Computed values

GGA-PBEsol predicts that MgBiO3 (No. 148) (remark: doubtful) has a mean electronic relative permittivity of 7.475 and a long-wavelength refractive index (mean over directions) of 2.734.